At the rev-vdW-DF2 level, the band of the antisymmetric C-H stretch of CH2 bonded to C and N (the lower in wavenumber of 2 such; one mode per cell) at the reacting site after the step O-H* + Hf(NEtMe)4 → O-Hf(NEtMe)3* + HNEtMe on SiO2(101) (α-cristobalite, 4.9 single silanols/nm²) (in-plane cell area of 1.6 nm²) (remark: such values missed their lab check in r2SCAN+rVV10; the product may have lower forms) shows a harmonic wavenumber of 2861 cm-1.
At the PBEsol level, the band of the B-Cl stretch of Cl bonded to B (mixed with the Si-B stretch of B bonded to two Cl and Si; one mode per cell) at the reacting site after the step BCl3(g) → BCl2* + Cl* (at the two atoms of one dimer (bare Si and bare Si)) on otherwise H-terminated Si(001)-2×1 (in-plane cell area of 2.4 nm²) (remark: the product may have lower forms) shows a harmonic wavenumber of 847 cm-1.